First-principles data

Sr2SnBiN in P4/mmm by r2SCAN+rVV10 => states at the Fermi level per eV per atom of its element (Sr 4d) 0.12, states at the Fermi level per eV per atom of its element (Sn 5s) 0.051, states at the Fermi level per eV per atom of its element (Sn 5p) 0.46, states at the Fermi level per eV per atom of its element (Bi 6s) 0.040, states at the Fermi level per eV per atom of its element (Bi 6p) 0.11, states at the Fermi level per eV per atom of its element (N 2p) 0.26
ScNiIrGa in I-4m2 by r²SCAN => states at the Fermi level per eV per atom of its element (Sc 3d) 0.32, states at the Fermi level per eV per atom of its element (Ni 3d) 0.32, states at the Fermi level per eV per atom of its element (Ir 5d) 0.21, states at the Fermi level per eV per atom of its element (Ga 4s) 0.024, states at the Fermi level per eV per atom of its element (Ga 4p) 0.24
Sc4SnSe3 in I4/mmm by r²SCAN => states at the Fermi level per eV per atom of its element (Sc 3d) 0.75, states at the Fermi level per eV per atom of its element (Sn 5s) 0.004, states at the Fermi level per eV per atom of its element (Sn 5p) 0.14, states at the Fermi level per eV per atom of its element (Se 4p) 0.054
LaRuZn2 in P2_1/m by r²SCAN => states at the Fermi level per eV per atom of its element (La 5d) 0.67, states at the Fermi level per eV per atom of its element (La 4f) 0.12, states at the Fermi level per eV per atom of its element (Ru 4d) 0.90, states at the Fermi level per eV per atom of its element (Zn 3d) 0.013